## acetylacetone (enol) adsorbed on Si(100)-(2×1), with one H on each dimer atom, coverage 0.85 per nm², reacted: C5H9O2 (with H from the surface, on Si)
HSE06-D3//r2SCAN+rVV10 results
remark: not checked against measurements; other products may be lower
reactive adsorption energy from the gas (negative if exothermic): -1.29 eV

## AlMe3 adsorbed on Si0.5Ge0.5(100)-(2×1), with one Cl on each dimer atom, coverage 0.82 per nm², reacted: split into AlC2H6Cl (with Cl from the surface, on Cl) and CH3 (on Si), 1 Al-C bond opened
r2SCAN+rVV10 results
remark: not checked against measurements; one random arrangement of the alloy; counts from the monomer, though the vapour can be largely dimers; other products may be lower
reactive adsorption energy from the gas (negative if exothermic): -1.64 eV

## acetylacetone (enol) adsorbed on bare wurtzite ZnO(10-10), coverage 0.75 per nm², reacted: split into C5H7O2 (on Zn) and H (on O), 1 O-H bond opened
ωB97M-V//r2SCAN+rVV10 results
remark: other products may be lower
reactive adsorption energy from the gas (negative if exothermic): -2.53 eV

## MoF6 adsorbed on the clean m-HfO2(-111) surface, coverage 0.76 per nm², reacted: split into MoF5 (on Hf and O) and F (on Hf), 1 Mo-F bond opened
HSE06-D3//r2SCAN+rVV10 results
remark: not checked against measurements; other products may be lower
reactive adsorption energy from the gas (negative if exothermic): -3.27 eV